First-principles data

[r2SCAN] In₄PSb₃ (R3m): softest optical mode frequency at q = 0 (negative if unstable) = 29.99 1/cm
[PBEsol] AlGaIn₂Sb₃As (P1), -1% biaxial strain in the (001) plane: softest optical mode frequency at q = 0 (negative if unstable) = 44.26 1/cm
[r2SCAN] PbSrBa₂Se₄ (P2/m), +0.75% biaxial strain in the (001) plane: softest optical mode frequency at q = 0 (negative if unstable) = 28.30 1/cm, average electronic part of the relative permittivity = 5.974, n_avg (long-wavelength limit, mean over directions) = 2.444
[MACE-MPA-0 (machine-learned potential)] AlIr₂Sr₂Si (P4mm), -4.5% biaxial strain in the (001) plane: softest optical mode frequency at q = 0 (negative if unstable) = 90.08 1/cm
[PET-OMat-S (machine-learned potential)] TiSi2C3 (P3m1), on the lattice of TaSi2C3: softest optical mode frequency at q = 0 (negative if unstable) = 133.3 1/cm
[PET-OMat-S (machine-learned potential)] IrTiAs (P6̄2m): softest optical mode frequency at q = 0 (negative if unstable) = 47.45 1/cm
[HSE06] Ag2CuIn (I4/mmm): softest optical mode frequency at q = 0 (negative if unstable) = 80.28 1/cm
[PBEsol] In₅AlP₄Bi₂ (P3m1): softest optical mode frequency at q = 0 (negative if unstable) = 13.45 1/cm